ωB97X-D3(BJ) run on gaseous SbBr2(NH2)⁺, doublet, cation of: amidodibromoantimony finished: zero-point energy EZP = 0.739 eV, lowest harmonic vibrational frequency = 76 cm⁻¹, ω_max (harmonic) = 3614 cm⁻¹
r2SCAN+rVV10 run on monoclinic (P21/c) HfO2 with Sc on 6.25% of the cation sites and Ta on 6.25% of the cation sites, stress-free, one quasi-random Hf28Sc2Ta2O64 cell finished: angle between the a and c axes of the monoclinic cell (β) = 99.3 deg, cell volume normalized per cation site = 34.03 Å^3
HSE06 ΔSCF on r2SCAN geometries run on amorphous In-Zn oxide (In:Zn = 1:5), O atom (neighbours Zn at 1.95 Å (which has 4 O), Zn at 2.01 Å (4 O), Zn at 2.01 Å (4 O), In at 2.19 Å (5 O)), defect-free, quenched sample 2 (remark: not checked against measurements; a learned potential made the glass) finished: ΔEB(O 1s) with respect to the pristine-film O average = 0.08 eV
ωB97M-V//r2SCAN+rVV10 run on Si(100)-(2×1) with H-Si-Si-H surface dimers (one H per dimer atom), reaction Si-H* + AcOH → Si-OAc* + H2 (AcOH = acetic acid), 1.18 nm² surface unit cell (remark: not checked against measurements) finished: final-state energy with products adsorbed, relative to reactants at infinite separation = -0.81 eV, reaction energy between isolated reactants and isolated products = -0.74 eV, gaseous product desorption energy = 0.07 eV
LAK on r2SCAN geometries run on amorphous InGaZnO_x (In/Ga/Zn molar ratio 4/1/1), O atom (bonded to 3 In; 2.56 Å from the defect) at interstitial H (charge +1; as a hydroxyl; nearest metals In at 2.7 Å, In at 2.7 Å, In at 2.8 Å, In at 3.0 Å and In at 3.1 Å) (remark: such values missed their lab check; a learned potential made the glass; the structure isn't a minimum in HSE06; includes a lasting rearrangement of the glass) finished: oxygen-17 quadrupolar coupling C_Q = 4.44 MHz
transition-state theory on HSE06-D3(BJ)//r2SCAN+rVV10 run on α-cristobalite SiO2(101) with 4.9 single silanols per nm², reaction O-H* + SiMe2(NMe2)2 → O-SiMe(NMe2)2* + CH4 (first ligand exchange), 1.63 nm² cell (remark: r2SCAN+rVV10 missed its lab check on barriers) finished: log k (base 10, s⁻¹) referenced to the adsorbed state, T = 100 °C = -15.5, log k (base 10, s⁻¹) referenced to the adsorbed state, T = 200 °C = -9.5, log k (base 10, s⁻¹) referenced to the adsorbed state, T = 300 °C = -5.5, log k (base 10, s⁻¹) referenced to the adsorbed state, T = 400 °C = -2.8
binary-encounter-Bethe (BEB) theory on Hartree-Fock orbitals with an ωB97M-V threshold run on gaseous AuCl(N2), name: chloro(dinitrogen)gold (remark: not checked against measurements; Hartree-Fock's electronic state may differ from DFT's) finished: total electron ionization cross section at 12 eV = 0.606 Å², total electron ionization cross section at 15 eV = 1.83 Å², total electron ionization cross section at 20 eV = 4.16 Å², total electron ionization cross section at 30 eV = 7.64 Å², total electron ionization cross section at 50 eV = 10.6 Å², total electron ionization cross section at 70 eV = 11.4 Å²
PBEsol with a finer k-mesh on r2SCAN+rVV10 geometries run on wurtzite GaN(0001) film sandwiched between Si-terminated CoSi2(111) electrodes under short-circuit conditions, abrupt single-domain model, 8 cation planes across the film, CoSi2 (Fm-3m fluorite) lattice-matched to the film by strain (remark: the same calculation in r2SCAN+rVV10 missed its lab check; an electrode reconstructed; a band edge is near the Fermi level in r2SCAN+rVV10, so carriers may spill into the film; includes any change in the interface's bonding) finished: electron barrier change ΔΦn upon polarization switching (away from the electrode minus toward it) = -0.84 eV
rev-vdW-DF2 run on hexagonal HfB2 (remark: not checked against measurements) finished: formation enthalpy at 298 K including harmonic vibrational contributions = -1.037 eV per atom
r2SCAN+rVV10 run on isolated slab with 4 metal-atom layers built from bulk P42/nmc ZrO2 in the (110) orientation, Miller indices based on a 3.6 × 3.6 × 5.2 Å unit cell, in-plane lattice constants relaxed with symmetry imposed, areas taken before relaxation, unpassivated (remark: not checked against measurements; keeps its phase only while its symmetry is held) finished: surface formation energy (mean of both faces) = 2.27 J/m2, energy with respect to the bulk monoclinic (P21/c) phase = 998.3 meV per cation, absolute difference in E_vac between the top and bottom surfaces = 0.00 eV
r2SCAN+rVV10//rev-vdW-DF2 run on cyclo[CH2CH2CHCHCH]* → CpH* + H* on Rh(111) (remark: not checked against measurements; the slab's lower magnetic state isn't used) finished: energy of reaction with all species adsorbed separately = -0.45 eV
PBE0-D3(BJ)/SMD//B3LYP-D4 with no outer waters run on aqueous conversion of [Sn(C6H4O2)(H2O)2] (distorted seesaw, singlet, ligand bound by 2 phenolic O) to [Sn(C6H4O2)] (bent, singlet, ligand bound by 2 phenolic O), balanced by liquid water; ligand, in any protonation state: catecholate (remark: not checked against measurements) finished: ΔG° at 25 °C = 6.5 kJ mol⁻¹
scalar-relativistic MP2 run on nickel–tellurium neutral-atom pair in isolation, b = 0 trajectory on the lowest electronic state found, as a function of relative translational energy (remark: not checked against measurements) finished: classical turning point at 30 eV = 1.334 Å, classical turning point at 100 eV = 1.089 Å
B3LYP-D4/C-PCM with no outer waters run on aqueous species NbOF2(OH)3²⁻, oct., spin mult. 1 finished: O–H bond length of the H with the most positive partial charge = 0.968 Å, zero point energy EZP = 114.9 kJ mol⁻¹, coordination number of niobium = 6
HSE06 on r2SCAN geometries run on amorphous Ga2O3, O atom (neighbours Ga at 1.84 Å (which has 4 O), Ga at 1.95 Å (4 O), Ga at 2.06 Å (5 O); 3.09 Å from the defect) at an O vacancy holding one H (charge 0; as H on metal; the missing O was bonded to 3 Ga; nearest metals Ga at 1.6 Å, Ga at 2.0 Å, Ga at 2.1 Å, Ga at 3.3 Å and Ga at 3.4 Å) (remark: a learned potential made the glass; this form is never the stable one in HSE06) finished: s-orbital spin population in the atom's PAW sphere = 0.006 electrons, spin-up minus spin-down p occupancy of the atom's PAW sphere = 0.037 electrons
DFT-LDA run on HfO2 (polar orthorhombic, No. 29) doped with Y and Nb on 6.25% and 6.25% of the cation sites respectively, biaxially strained (-2%) (001) film, one Hf28Y2Nb2O64 special quasi-random supercell, monodomain state, direction 1 the long axis and direction 3 the polar axis, with P measured from fluorite (remark: not checked against measurements) finished: stiffness coefficient C44 = 95 GPa, stiffness coefficient C55 = 107 GPa, stiffness coefficient C66 = 156 GPa